{"formula": "monoclinic Au2HgSiSSe3", "sg": "Cm, No. 8", "xc": "PBE0", "theoretical band gap [eV]": 1.77}
{"formula": "ZrIr2Co", "sg": "P4/mmm", "case": "-1.2% biaxial strain in the (100) plane", "xc": "mBEEF", "theoretical band gap [eV]": 0.00}
{"formula": "hexagonal YRu2Cd3", "sg": "P6/mmm, No. 191", "xc": "HISS", "theoretical band gap [eV]": 0.00}
{"formula": "chalcopyrite cadmium silicon diarsenide", "sg": "I-42d, No. 122", "case": "ε_[001] = -1%, uniaxial", "xc": "hybrid DFT (HSE06)", "theoretical band gap [eV]": 1.47, "experimental value": "unstrained CdSiAs2 (chalcopyrite, I-42d): band gap = 1.6 eV (298 K)"}